Simulation summary

Q: What does DFT-PBEsol give for rhombohedral LaGe2BiO6 (R-3m)?
A: The formation energy is -1.60 eV/atom.

Task: estimate the DFT-r2SCAN result for SnGe2SeTe2 (P-3m1) (+3% biaxial strain in the (11-20) plane, other dimensions held) (remark: doubtful).
Answer: energy relative to the unstrained cell 17.19 meV/atom

Task: estimate the DFT (LDA) result for tetragonal Al8Pb (I4/mmm).
Answer: volume 17.4 Å³/atom

Q: What does DFT-PBEsol give for MnNi5P (P4/mmm)?
A: The magnetic moment is 0.60 μB/atom.

Task: estimate the DFT-HSE06 result for K2MnCl4Br2 (I4/mmm) (-1.2% uniaxial strain along [001]).
Answer: calculated band gap 1.27 eV

Q: What does PBEsol+SOC give for Gd3NbO7 (C2221)?
A: The largest spin moment on one atom is 6.737 μB and the largest orbital moment on one atom, in size is 0.017 μB.

Task: estimate the DFT-HSE06 result for tetragonal La2Ni3MnGa4 (P-4m2).
Answer: calculated band gap 0.00 eV

Q: What does DFT-HSE06 give for triclinic Nb3VO10 (P1) (+1.6% biaxial strain in the (001) plane, other dimensions held)?
A: The calculated band gap is 3.40 eV.